First-principles data

Ba3SrTa2O9 (P-3m1) | G0W0@r²SCAN | calculated excess of the least direct gap over the band gap by G0W0, before the exciton: 0.07 eV
Mg2O(SO4) (C2/m) | G0W0@r²SCAN | calculated excess of the least direct gap over the band gap by G0W0, before the exciton: 0.00 eV
Mo2Te3Se (P21/m) | G0W0@r²SCAN | calculated excess of the least direct gap over the band gap by G0W0, before the exciton: 0.18 eV
wolframite-type ScNbO4 (P2/c) | G0W0@r²SCAN | calculated excess of the least direct gap over the band gap by G0W0, before the exciton: 0.04 eV
YAsO3 (R3m) | G0W0@r²SCAN | calculated excess of the least direct gap over the band gap by G0W0, before the exciton: 0.19 eV
cubic Zn2Ti3O8 | G0W0@r²SCAN | calculated excess of the least direct gap over the band gap by G0W0, before the exciton: 0.04 eV
ZrGe2O6 (P42/mnm) | G0W0@r²SCAN | calculated excess of the least direct gap over the band gap by G0W0, before the exciton: 0.00 eV
BaLa2ZnO5 (I4/mcm) | G0W0@r²SCAN | calculated excess of the least direct gap over the band gap by G0W0, before the exciton: 0.25 eV
BaSb2B2O7 (R32) | G0W0@r²SCAN | calculated excess of the least direct gap over the band gap by G0W0, before the exciton: 0.56 eV
PON (I212121) | G0W0@r²SCAN | calculated excess of the least direct gap over the band gap by G0W0, before the exciton: 0.53 eV
chalcopyrite lithium aluminum telluride | G0W0@r²SCAN | calculated excess of the least direct gap over the band gap by G0W0, before the exciton: 0.00 eV
Na2Se2O7 (P-1) | G0W0@r²SCAN | calculated excess of the least direct gap over the band gap by G0W0, before the exciton: 0.13 eV